Computed values

Ga4Sb3As (I-42m), As vacancy, in the growth that favours it most
functional: r²SCAN+rVV10 with HSE06 band edges
defect formation enthalpy with the Fermi energy at midgap: 2.31 eV

Cu6Zn3As4S12 (R3), substitutional N on the S site, site 9b at 0.11 0.36 0.74, in the growth that favours it most
functional: r²SCAN with HSE06 band edges
defect formation enthalpy with the Fermi energy at midgap: 2.17 eV

Cu6Zn3Sn3Se4S8 (Cm), vacant Cu site, site 4b at 0.16 0.25 0.33, in the growth that favours it most
functional: r²SCAN with HSE06 band edges
defect formation enthalpy with the Fermi energy at midgap: 0.42 eV

InAl2Sb3 (Cc), Al interstitial, in the growth that favours it most
functional: r²SCAN+rVV10 with HSE06 band edges
remark: further charges may be stable
defect formation enthalpy with the Fermi energy at midgap: 2.78 eV